Calculated properties

Within DFT-PBEsol, CoMnP2(010) surface in Pmn2_1 (5.1 Å film) (remark: doubtful) is found to have a WF of 4.95 eV.